(2,4-dimethylpentadienyl)(ethylcyclopentadienyl)ruthenium adsorbed on bare W(110), coverage 0.88 per nm², intact
functional: vdW-DF2
remark: partly dissociated, with a bond stretched by over 18%
shortest bond from adsorbate Ru to surface W: 2.50 Å